Simulation summary

formula; symmetry; case; theory; energy to exchange two nearby atoms [eV]
PdBa; Cmcm, #63; paired Ba-on-Pd and Pd-on-Ba antisites, charge: 0; DFT (r2SCAN); 4.37